BiIn₈Ag₆Sb (Cm) / PBEsol / mean interatomic distance between antimony and its 5 nearest neighbouring atoms 2.898 Å / mean interatomic distance between bismuth and its 5 nearest neighbouring atoms 3.059 Å